DFT results

| compound | symmetry | system | theory | remark | E_surf [J m-2] |
|---|---|---|---|---|---|
| InCl(001) slab | Cmcm, No. 63 | 20.3 Å film | DFT-PBEsol | doubtful: it includes the strain energy of another functional's geometry | 0.16 |